Crystal, Space group, Method, Result
HfTi3Mn8, P3m1, DFT-r2SCAN, "sizes of spin moments (with spin-orbit coupling, Hf) 0.17 μB; sizes of spin moments (with spin-orbit coupling, Ti) 0.54 μB"
Tl2CeU2Se6, C2/m, r2SCAN+rVV10, "sizes of spin moments (with spin-orbit coupling, Ce) 1.03 μB; sizes of spin moments (with spin-orbit coupling, U) 2.20 μB; net spin moment (with spin-orbit coupling) 5.75 μB per formula unit"
Ba2MnCmO6, Fm-3m, r2SCAN+U, "sizes of spin moments (with spin-orbit coupling, Mn) 2.87 μB; sizes of spin moments (with spin-orbit coupling, Cm) 5.36 μB; net spin moment (with spin-orbit coupling) 8.82 μB per formula unit"
K2NpBr4Cl2, C2/m, r2SCAN+rVV10, "sizes of spin moments (with spin-orbit coupling, Np) 2.73 μB"